Calculated properties

Within PBEsol on HSE06 geometries, Ag on Al's site in α-Al2O3 (R-3c) (charge -1, spin 1/2, about C1 symmetry, nucleus: O with 3 Al at 1.81 to 1.95 Å and 1 Ag at 2.02 Å, 2.02 Å from the atom with the most spin) is found to have a Fermi contact hyperfine coupling a_iso of ¹⁷O of -43.6 MHz, an anisotropic part b of the ¹⁷O hyperfine interaction (A∥ = a_iso + 2b) of -25.9 MHz and a net spin within the atom's Voronoi cell of 0.153 electrons.

Y-doped rocksalt ZnO with Y on 8.33% of cation sites and charge-compensating cation vacancies on 4.17% (stress-free, Zn42Y4O48 SQS supercell, one configuration) was studied in DFT (LDA) (remark: the same calculation in r2SCAN+rVV10 missed its lab check), where its energy difference from the wurtzite phase, E − E_wurtzite equals 127.5 meV per formula unit.